First-principles data

## N occupying the oxygen site in a-In2O3, at the position of a host O atom formerly bound to In (2.09 Å), In (2.10 Å) and In (2.17 Å)
HSE06 results
remark: a learned potential made the glass; not checked against measurements, and a related check on crystals missed; one site in one model
ΔE for filling V_O with ½N2 (q = 0 → -1, E_F = E_CBM, negative if favorable): 1.31 eV
ΔE for filling V_O with ½N2 (q = +2 → -1, E_F = E_CBM, negative if favorable): 2.17 eV

## ZnInGaO4 (space group R3m), Cr on Zn's site, ordered model, charge +2, 2 unpaired electrons
HSE06 results
remark: its small supercell probably lowers the symmetry
on-site force constant of Cr along the softest direction: 19.8 eV/Å²
on-site force constant of Cr along the intermediate principal axis: 36.1 eV/Å²
Cr self-force constant along the stiffest principal axis: 36.1 eV/Å²

## clean Si(111)-2×2 with adatoms, band of the umbrella of SiH3 bonded to Si (one mode per cell) at the reacting site after the step Si2H6(g) → Si2H5* + H* (at an adatom and the nearest rest atom (bare Si and bare Si)), 1.5 nm² cell
r²SCAN+rVV10 results
remark: not checked against measurements; this method's intensities are noisy on Si and Ge, and weak ones by twofold or more; the product may have lower forms
IR intensity per cell with the field normal to the surface: 21 km/mol

## bare C54-phase TiSi2(001), C atom (bonded to O and 2 C) of intact adsorbed acetylacetone (enol), coverage 0.64 × 10¹⁴ cm⁻²
r²SCAN ΔSCF on r²SCAN+rVV10 geometries results
remark: not checked against measurements; the thin slab distorts; the surface is metastable, as it has a lower form
core-level C 1s binding-energy shift (relative to C bonded to O and 2 C in gaseous Hacac, 1.25, 1.43 and 1.50 Å from its heavy neighbours, after adding the adsorbate-free surface's work function): -2.89 eV
initial-state part of the C 1s shift (relative to C bonded to O and 2 C in gaseous Hacac, 1.25, 1.43 and 1.50 Å from its heavy neighbours, after adding the adsorbate-free surface's work function): -0.25 eV
final-state (screening) part of the C 1s shift (relative to C bonded to O and 2 C in gaseous Hacac, 1.25, 1.43 and 1.50 Å from its heavy neighbours, after adding the adsorbate-free surface's work function): -2.64 eV

## α-cristobalite SiO2(101) with 4.9 single silanols per nm², etch step (*NH)(*O)2SiF + HF(g) → (*NH)(*O)SiF2 + *OH (HF breaking the Si-O back bond; NH in place of one of the site's O neighbours), 1.63 nm² cell
RPBE//r²SCAN+rVV10 results
remark: not checked against measurements
adsorption energy E_ads before reaction (negative = exothermic): -0.37 eV
energy of the product state with respect to the non-interacting reactants: 0.62 eV
reaction energy at the most favourable site found (product relative to separated reactants): -0.04 eV

## 2L MoSe2 (R-type, AbA BcB → AbA CaC sliding), biaxial strain ε = -1%, site order: bottom to top, uppercase = anion
optB86b-vdW results
remark: not checked against measurements; sensitive to the choice of valence shells
shear domain wall energy (Frenkel-Kontorova model): 0.923 eV/nm
energy per unit length of a tensile strain soliton (FK model): 1.470 eV/nm
tensile soliton width (Frenkel-Kontorova model): 6.32 nm

## non-crystalline In–Ga–Zn oxide with [In]:[Ga]:[Zn] = 3:1:1, O atom (bonded to 3 In and 1 Ga at 1.93 to 2.35 Å) (the higher in coupling of 2 such), quenched sample no. 2, free of defects
r²SCAN with semicore states results
remark: such values missed their lab check; a learned potential made the glass; the sign means little, as η is near 1
¹⁷O quadrupole coupling constant (C_Q): 1.11 MHz

## non-crystalline In–Ga–Zn oxide with [In]:[Ga]:[Zn] = 3:1:2, O atom (bonded to 3 In; 3.99 Å from the defect) at interstitial H (charge -1; as H on metal; nearest metals In at 1.8 Å, In at 2.0 Å, In at 2.8 Å, In at 3.0 Å and In at 3.4 Å)
r2SCAN results
remark: such values missed their lab check; a learned potential made the glass; usually not the lowest form at this charge; includes a lasting rearrangement of the glass
¹⁷O quadrupole coupling constant (C_Q): 4.49 MHz
electric-field-gradient (EFG) asymmetry η: 0.21

## substitutional N on the O site near the a-SiO2/a-InGaZnO4 interface, model 2, 1.5 Å from interface 1 on the amorphous InGaZnO4 side
HSE06 results
remark: one site in one model; a metastable level; the glass itself may hold the carrier; this method missed its lab check
(+2/+1) charge transition level above the a-InGaZnO4 VBM: 0.98 eV

## o-HfO2:Zr (Pca2₁, 25% of cations) with the dopants filling successive neighbouring cation planes stacked along [010], polarization flipped uniformly in a stress-free Hf24Zr8O64 cell, Pbcm route with oxygen moving to the other side of the cation planes
r2SCAN results
remark: not checked against measurements
ΔE_sw (switching barrier): 172.1 meV per formula unit
energy difference between the reversed and initial states at fixed dopant positions: -0.1 meV per formula unit
switched charge density along c divided by two (P_s): 68.8 μC/cm2

## bare Cu(111) substrate, ordered monolayer of the carboxylic acid C11H5F17O2 (R-COOH → RCOO* + ½ H2, R = 1H,1H,2H,2H-perfluorodecyl), 1-molecule cell, 3.04 molecules/nm²
optB88-vdW on rev-vdW-DF2 geometries results
remark: this kind of calculation missed its lab check; such changes were mostly too negative; noisy by about 0.05 eV
overlayer-induced change in work function ΔW: 0.89 eV

## Au5Sr (space group P6/mmm, hexagonal), relaxed using the r2SCAN functional
r²SCAN + Boltzmann transport with a constant mean free path results
remark: this method missed its lab check
n_H(295 K) from the magnitude of the mean Hall coefficient: 2.02 ×10²² cm⁻³
295 K Hall mobility per nm of MFP: 2.39 cm²/Vs

## amorphous In-Zn oxide (In:Zn = 5:1), In atom (bonded to 5 O; 3.23 Å from the defect) at an O vacancy holding two H (charge +2; as one H on metal and a hydroxyl; the missing O was bonded to 3 In; nearest metals In at 2.1 Å, In at 2.1 Å, In at 2.3 Å, In at 3.4 Å and In at 3.6 Å)
HSE06 on r²SCAN geometries results
remark: such values missed their lab check, which had only other elements; a learned potential made the glass; includes a lasting rearrangement of the glass
QCC C_Q for In-115: 161 MHz

## interstitial H atom close to the interface of HfO2/SiO2 with Si0.75Ge0.25(001) pseudomorphically strained to Si, 0.7 Å into the amorphous SiO2 from interface 4, the lower (001) face of Si0.75Ge0.25 against SiO2, bonded to 1 O at charge +1, bonded to 1 Si at charge -1
HSE06 results
remark: one site in one model; its depth differs with its charge
net spin magnetic moment in charge state +1: 0.00 μ_B
shortest bond distance from the H atom, to a neighbouring O, charge state +1: 0.976 Å
intrinsic atomic orbital (IAO) partial charge of H in charge state +1: 0.40 e

## CaF2 (111), reaction Ca* + 2 F* → Ca vacancy + CaF2(g) at a top Ca atom (originally bonded to 7 F), surface unit cell of 1.52 nm²
RPBE//r²SCAN+rVV10 results
remark: not checked against measurements
etch product desorption energy: 4.75 eV

## TiN(100), bare before modification, with each of 2.8 N per nm² replaced by 3 Cl, surface unit cell of 0.71 nm²
rev-vdW-DF2//r²SCAN+rVV10 results
remark: a rebuilt layer, which a real surface needn't reach
WF: 4.83 eV
shift in work function (ΔΦ) caused by the surface modification: 1.64 eV

## wurtzite GaN with Gd on 16.7% of the cation sites, (0001) film at +3% biaxial strain, one quasi-random Ga40Gd8N48 cell, single domain
r²SCAN+rVV10 results
remark: not checked against measurements
e33: 1.71 C m⁻²
e31: -0.33 C m⁻²
e15: -0.17 C m⁻²
e31,eff of a substrate-clamped thin film: -0.99 C m⁻²

## amorphous-phase HfSiO4, reaction Hf-O + H2O → Hf-OH + H-O of one molecule with one Hf-O bond, for a representative 1.98 Å bond between the Hf under attack (bound to 6 O) and the leaving-group O (bound to 1 Si and 1 Hf, bond angle 134°)
r²SCAN+rVV10 results
remark: barely checked against measurements; a learned potential made the glass; other bonds change too; probably about 0.2 eV too low, to judge by coupled cluster on molecules; the search is unsure in glasses with a metal; the attacked bond doesn't fully break
energy of the activated complex relative to the free gas and the bare glass: 0.41 eV

## gas-phase dissociative electron attachment e⁻ + WOCl4(PMe3) → WOCl4⁻ + PMe3
B2GP-PLYP-D3(BJ)//ωB97X-D3(BJ) results
remark: not checked against measurements
thermodynamic energy threshold E_thr at 0 K: -2.21 eV

## reaction Ru(Me-amd)2(CO)* → Ru(Me-amd)2* + CO* on Al-terminated RuAl(100), Me-amd: N,N'-dimethylacetamidinate
optB88-vdW//rev-vdW-DF2 results
remark: the same calculation in rev-vdW-DF2 missed its lab check
E_a from the adsorbed reactant: 1.72 eV

## ferroelectric NbLiO3 (space group R3c, rhombohedral), Zn-for-Nb substitution
HSE06 results
remark: a charge may not be stable; the carriers may be the host's own; the host's gap is unsure
(+2/+3) CTL above the VBM: 0.29 eV
(+2/+3) CTL below the CBM: 4.94 eV

## Ge (Fd-3m) with Bi on 1.56% of the Ge sites (6.8×10²⁰ cm⁻³), periodic array of neutral dopants, at the undoped r2SCAN lattice, no spin-orbit coupling, conduction band edge taken at L
HSE06 on r²SCAN geometries results
remark: not checked against measurements
electron–dopant scattering potential (rms matrix element × cell volume) for states 0.96 Å⁻¹ apart and 0.02 eV from the band edge: 26 eV Å³

## a-HfO2 (6.7 OH/nm²), reaction PH2(tBu) → C4H10P* + H* (by P-H scission, with the H going to the surface's O; PH2(tBu) = (tert-butyl)phosphine), at a gas pressure of 10 Pa, in a 1.19 nm² simulation cell
transition-state theory on r²SCAN+rVV10 results
remark: this method missed its lab check on sticking probabilities; one patch of a glass that a learned potential made; other bonds change too
Arrhenius activation energy for reaction from the adsorbed state (250 °C): 0.97 eV
log10 A (s⁻¹), reaction from the adsorbed state, 250 °C: 12.2
base-10 logarithm of the unimolecular rate constant from the adsorbed state in s⁻¹ at 250 °C: 2.9
log10 of the rate constant of the reverse reaction in s⁻¹ at 250 °C: 12.0
log10 of the forward rate per site in s⁻¹ at 250 °C, ignoring the reverse reaction: -1.1

## gas-phase dissociation SiMe(NEt2)⁺ → Si(NEt2)⁺ + CH3
ωB97M-V//ωB97X-D3(BJ) results
remark: not checked against measurements
reaction energy for dissociation at 0 K: 1.62 eV

## a free-standing (100) film of 2 cation layers cut from monoclinic (P21/c) ZrO2, bare
one-shot HSE06 on r²SCAN+rVV10 orbitals and geometries results
remark: this method missed its lab check; the k-mesh can miss a band edge
E_vac − E_VBM(bulk) averaged over both surfaces: 8.23 eV

## AlH(CH3) adsorbed on Al-terminated γ-TiAl(110)
rev-vdW-DF2 results
shortest adsorbate-surface Al-Al bond length: 2.61 Å
d_min(Al–Ti), adsorbate Al to surface Ti: 2.66 Å
d_min(H–Al), adsorbate H to surface Al: 1.72 Å
d_Al–C of the adsorbed species: 1.97 Å
d_C–H of the adsorbed species: 1.10 Å
d_Al–H of the adsorbed species: 1.83 Å

## clean ruthenium (0001) surface, reaction [C11H19O2]* + HfCp(NMe2)3 → NMe2* + [C11H19O2]Hf(C5H5)(NMe2)2* (HfCp(NMe2)3 = (cyclopentadienyl)tris(dimethylamido)hafnium) at a full inhibitor layer of 2,2,6,6-tetramethyl-3,5-heptanedione (enol) (bound by Hthd → C11H19O2* + ½ H2; 1.9 per nm²), 1.57 nm² surface unit cell
rev-vdW-DF2//r²SCAN+rVV10 results
remark: not checked against measurements; from a constrained structure, not a true saddle
TS energy relative to separated reactants: 2.65 eV
E_TS − E_IS, with the adsorbed state as initial state (IS): 3.25 eV

## InAs, H-for-As substitution, charge state +2, off-site H (interstitial–vacancy-like), free-carrier scattering neglected, defect concentration 1×10²⁰ cm⁻³
r²SCAN + T-matrix and Boltzmann transport results
remark: this method missed its lab check on dopants that give free carriers; the host's gap nearly or wholly closes in this functional
average inverse relaxation time for phonon-defect scattering at 0.5 THz (mass term only): 0.025 ns⁻¹
average inverse relaxation time for phonon-defect scattering at 1 THz (mass term only): 0.50 ns⁻¹
average inverse relaxation time for phonon-defect scattering at 1.5 THz (mass term only): 5.1 ns⁻¹
average inverse relaxation time for phonon-defect scattering at 2 THz (mass term only): 12 ns⁻¹

## pristine Pt(111) compared to a-SiO2 with a surface OH density of 4.1 per nm², initial uptake of bis(cyclopentadienyl)dimethylhafnium with no inhibitor, precursor supplied at 10 Pa
transition-state theory on rev-vdW-DF2//r²SCAN+rVV10 (no better than guessing on published processes) results
remark: this method missed its lab check on sticking probabilities; first steps on ideal surfaces, not a film's selectivity; one patch of a glass that a learned potential made; the slab has a lower form; this approach missed its lab check on selectivity; uptake on Pt(111) may be too high
log10 of the relative uptake rate on Pt(111) versus SiO2 at 150 °C: 0.0
log10 of the relative uptake rate on Pt(111) versus SiO2 at 250 °C: 0.1
log10 of the relative uptake rate on Pt(111) versus SiO2 at 350 °C: 0.4

## scission of surface-bound CCCC to 2 surface C2 on the silicon-terminated (112) facet of tetragonal WSi2
harmonic transition-state theory on rev-vdW-DF2 results
remark: this method missed its lab check on barriers; the saddle has no imaginary mode on a rigid slab; the surface itself rearranges
log10 k_f(200 °C) in s⁻¹: -5.3
log10 k_f(300 °C) in s⁻¹: -2.0
log10 k_f(400 °C) in s⁻¹: 0.4
log10 of the reverse rate coefficient in s⁻¹ per surface site at 300 °C, for unit coverages of the reacting species: 5.1

## clean tungsten (110) surface, reaction HfCl4 → HfCl3* + Cl* at a full inhibitor layer of 1,2,4-triazole (bound by triazole → C2H3N3*; 2.7 per nm²), 1.48 nm² surface unit cell
r²SCAN+rVV10 results
transition-state Hf–Cl distance (reacting atoms): 3.20 Å
transition-state Cl–W distance (reacting atoms): 3.81 Å

## a-Ta2O5 (4.7 OH/nm²), reaction [C4H9S]* + Ru(EtCp)2 → EtCp* + [C4H9S]Ru(EtCp) (Ru(EtCp)2 = bis(ethylcyclopentadienyl)ruthenium) at a full inhibitor layer of butanethiol (bound by BuSH + OH* → C4H9S* + H2O; 3.1 per nm²), less one molecule per cell,, 1.27 nm² surface unit cell
rev-vdW-DF2//r²SCAN+rVV10 results
remark: not checked against measurements; from a constrained structure, not a true saddle; one patch of a glass that a learned potential made; the products lie above the transition state; the slab has a lower form
TS energy relative to separated reactants: 1.12 eV